Mo at the Σ7 (0001) twist grain boundary in hcp Ru, one solute atom per 1.33 nm² by DFT-PBEsol (remark: the same calculation in r2SCAN missed its lab check) => energy change on moving the solute from a substitutional site in bulk Ru to the most stable segregation site -0.14 eV